Calculated properties

Ti$_{5}$CN$_{4}$ in No. 166, (0001) plane strained biaxially by +1% by PET-OMAD-S (machine-learned potential) → volume 9.5 Å³/atom